At the r2SCAN level, AlNb$_5$Ta$_2$ (I4/mmm) shows a bulk resistivity times mean free path along the axis where the product is largest of 11.8 ×10⁻¹⁶ Ω m².